First-principles data

At the r²SCAN+rVV10 level, the reaction Si-CH3 + HCl → Si-Cl + CH4 of one molecule with one Si-CH3 bond in carbon-doped oxide (SiCOH) with two CH3 for every three Si (amorphous Si27C18O45H54 model) (at one 1.83 Å bond picked for a low transition state, with the attacked Si bonded to 3 O and 1 C, and the leaving C to 3 H and 1 Si at angles of 111°, 111° and 111° to the bond, before the molecule comes) (remark: the glass is a bond-switching model) shows a q_Bader(attacked Si) of 3.15 e and a q_Bader(leaving C) of -0.69 e.
At the RPBE level, the Σ37 (610)[001] symmetric tilt grain boundary in fcc Rh (remark: the same calculation in r2SCAN missed its lab check) shows a γGB of 1.397 J/m^2.
At the ωB97X-D3(BJ) level, the gas-phase ligand exchange GaF3 + Al(CH3)2Cl → GaClF2 + Al(CH3)2F shows a ΔS of reaction at 1 bar and 298 K of 11.4 J/(mol K) and a ZPE contribution to the enthalpy of reaction of 0.0 kJ mol⁻¹.
According to LDA, wurtzite GaN with Ca on 25% of the cation sites and Zr on 25% of the cation sites (stress-free, one quasi-random Ga24Ca12Zr12N48 cell, uniform polarization reversal through the layered hexagonal structure) (remark: the same calculation in r2SCAN+rVV10 missed its lab check; real films switch at far lower fields) has an intrinsic coercive field from the maximum slope of the switching path, forward of 9.6 MV/cm and an intrinsic coercive field for backward switching, from the steepest slope of the energy path of 11.7 MV/cm.
According to r²SCAN+rVV10//rev-vdW-DF2, the reaction Ru(CH3)Cp(CO)2* → Ru(cyclo[CCHCHCHCH])(CH3)(CO)2* + H* on Ru(0001) (remark: the same calculation in rev-vdW-DF2 missed its lab check; it probably has a faster way to split) has a forward activation barrier from the adsorbed reactant of 0.18 eV and an Ea,app (from the gas-phase reactant) of -3.15 eV.
According to HSE06 on r²SCAN geometries, a Zn atom (bonded to 4 O; 2.70 Å from the defect) at interstitial H (charge -1; as a hydroxyl; nearest metals In at 2.3 Å, Zn at 2.4 Å, Zn at 2.6 Å, In at 2.7 Å and Zn at 2.7 Å) in amorphous In-Zn-O with In:Zn = 1:3 (remark: such values missed their lab check; a learned potential made the glass; it may ionize in a larger cell; metals trap two of the electrons, and in HSE06 such forms are almost never as stable as charge +1) has a C_Q(⁶⁷Zn) of 25.9 MHz.
At the scalar-relativistic r²SCAN level, a single gas-phase pair of neutral Al and Hf atoms (most stable electronic state found) shows an energy difference ΔE between the second-lowest and lowest electronic configurations found at a separation of 0.9 Å of 0.47 eV, an energy difference ΔE between the second-lowest and lowest electronic configurations found at a separation of 1 Å of 0.26 eV, an energy difference ΔE between the second-lowest and lowest electronic configurations found at a separation of 1.1 Å of 0.05 eV, an energy difference ΔE between the second-lowest and lowest electronic configurations found at a separation of 1.2 Å of 0.29 eV, an energy difference ΔE between the second-lowest and lowest electronic configurations found at a separation of 1.3 Å of 0.15 eV and an energy difference ΔE between the second-lowest and lowest electronic configurations found at a separation of 1.4 Å of 0.47 eV.
According to HISS, nickel substituting for gallium (NiGa) in ZB gallium monoarsenide (net spin moment: 2 μB for charge -1, 1 μB for charge -2) (remark: this method missed its lab check) has a transition level ε(-1/-2) measured from the VBM of 1.41 eV and a transition level ε(-1/-2) measured down from the CBM of 0.31 eV. When GaAs (F-43m) is measured, the defect level above the valence band is 0.2 eV (for Ni, acceptor, Ni2+/Ni3+ level, Ga site, Hall effect and photoionization) and the defect level below the conduction band is 0.4 eV (for Ni, double acceptor, Ni+/Ni2+ level, Ga site, Hall effect and photoionization).